{"compound": "rubidium copper tantalum sulfide (Rb2CuTaS4)", "space_group": "No. 70", "system": "neutral sulfur vacancy defect (VS), 32-atom cell", "method": "r2SCAN", "average outward breathing displacement of the defect's nearest neighbours [Å]": -0.077, "largest displacement of a host atom [Å]": 0.592}
{"compound": "SnTe2", "space_group": "C2/m", "method": "LDA", "average DOS within approximately ±0.4 eV of the Fermi level [states/eV per atom]": 0.518}